DFT results

At the r²SCAN level, Ar_i migration in ordered Hf0.5Zr0.5O2 (space group Pc, No. 7) (an ordered alloy, path: the lowest for long-range travel along one line, charge 0) (remark: depends on the cell's size; a rival form or path lies close; it may have changed its form; not checked against measurements) shows a migration energy at +2% biaxial strain in the (001) plane of 1.768 eV.
According to r²SCAN, vacancy-mediated Y diffusion on the Al sublattice in α-Al2O3 (space group R-3c, No. 167) (path: the lowest for long-range travel, charge -3) (remark: a rival form or path lies close; it may have changed its form; not checked against measurements) has a migration energy at +2% biaxial strain in the (001) plane of 2.311 eV.
At the r²SCAN level, Cu migration by the interstitial mechanism in Si2N2O (space group Cmc21) (path: the lowest for long-range travel along one line, charge +1) (remark: a rival form or path lies close; it may have changed its form; not checked against measurements) shows a migration energy at +2% biaxial strain in the (001) plane of 0.135 eV.